crystal & system & method & remark & result \\
\hline
interstitial O at the asymmetric 64° grain boundary (8 -9 1 12)/(3 2 -5 -18) in hcp Ru & site ranked 151 of 159 from the most stable by a learned potential, 0.8 solute atoms per nm² & PBEsol + Landauer transport & the same calculation in r2SCAN missed its lab check on pure metals' clean boundaries & change in specific resistance relative to the clean grain boundary 0.064 fΩ m²; resistance–area product (RA) 0.755 fΩ m²; mean reflection coefficient for electrons arriving from the (8 -9 1 12) grain 55.6 %; mean reflection coefficient for electrons arriving from the (3 2 -5 -18) grain 57.3 %; Landauer conductance divided by cross-sectional area 0.7476 ×10¹⁵ S/m² \\
N at the Σ5 (310)[001] symmetric tilt grain boundary in fcc Cu & interstitial, 2.47 solute atoms per nm² & LAK + Landauer transport & the same calculation in r2SCAN missed its lab check on pure metals' clean boundaries; may not be converged & change in specific resistance relative to the clean grain boundary 0.404 fΩ m²; resistance–area product (RA) 0.561 fΩ m²; ⟨R⟩, average electron reflection probability 39.0 %; Landauer conductance divided by cross-sectional area 0.6962 ×10¹⁵ S/m² \\
interstitial C atom at the 48.9° asymmetric Σ51 grain boundary (1 -4 0)/(-10 -2 7) of bcc Mo & site ranked 37 of 123 by stability with a machine-learned interatomic potential (1 = most stable), 0.81 solute atoms/nm² & PBEsol + Landauer transport & the same calculation in r2SCAN missed its lab check on pure metals' clean boundaries; the solute changed the boundary's structure & change in specific resistance relative to the clean grain boundary -0.051 fΩ m²; resistance–area product (RA) 0.931 fΩ m²; mean reflection coefficient for electrons arriving from the (1 -4 0) grain 55.0 %; mean reflection coefficient for electrons arriving from the (-10 -2 7) grain 52.7 %; Landauer conductance divided by cross-sectional area 0.5783 ×10¹⁵ S/m² \\
Σ3 (112)[1-10] symmetric tilt grain boundary of CsCl-structured RuAl with substitutional Sn on Ru sites & 2.29 solutes per nm² of boundary & LAK + Landauer transport & the same calculation in r2SCAN missed its lab check on pure metals' clean boundaries; may not be converged & change in specific resistance relative to the clean grain boundary 0.581 fΩ m²; resistance–area product (RA) 1.28 fΩ m²; ⟨R⟩, average electron reflection probability 63.6 %; Landauer conductance divided by cross-sectional area 0.4973 ×10¹⁵ S/m² \\
Σ3 (111)[1-10] symmetric tilt grain boundary of CsCl-structured NiAl with substitutional P on Ni sites & 1.76 solutes per nm² of boundary & r2SCAN + Landauer transport & this method missed its lab check on pure metals' clean boundaries; may not be converged & change in specific resistance relative to the clean grain boundary 0.313 fΩ m²; resistance–area product (RA) 1.01 fΩ m²; ⟨R⟩, average electron reflection probability 52.2 %; Landauer conductance divided by cross-sectional area 0.5159 ×10¹⁵ S/m² \\
C-decorated Σ5(001) twist GB in fcc-Rh & solute in interstitial positions, 1.38 per nm² of boundary area & r2SCAN + Landauer transport & this method missed its lab check on pure metals' clean boundaries; may not be converged & change in specific resistance relative to the clean grain boundary 0.028 fΩ m²; resistance–area product (RA) 0.426 fΩ m²; ⟨R⟩, average electron reflection probability 50.4 %; Landauer conductance divided by cross-sectional area 1.182 ×10¹⁵ S/m² \\
Ru-decorated Σ11 (113)[1-10] STGB of FCC Ir & substituted for Ir, areal solute concentration 1.17 atoms/nm² & r2SCAN + Landauer transport & this method missed its lab check on pure metals' clean boundaries; the solute hardly binds there; the solute's site lies off the boundary plane; may not be converged & change in specific resistance relative to the clean grain boundary 0.007 fΩ m²; resistance–area product (RA) 0.291 fΩ m²; ⟨R⟩, average electron reflection probability 37.2 %; Landauer conductance divided by cross-sectional area 1.278 ×10¹⁵ S/m² \\